Task: estimate the r2SCAN result for calcite-type magnesium carbonate.
Answer: calculated widest DOS gap near the Fermi level EF 5.711 eV and calculated gap between the highest occupied and lowest unoccupied levels 5.711 eV

Q: What does PBE give for an O-on-F substitution in calcium fluoride (CaF₂) (I4/mmm, no. 139) (biaxial ε∥ = -2% on (001), 25% O)?
A: The calculated widest DOS gap near the Fermi level EF is 5.641 eV and the calculated gap between the highest occupied and lowest unoccupied levels is 0.000 eV.
In the lab, undoped CaF2 (Fm-3m) shows a band gap of 12.1 eV (bulk).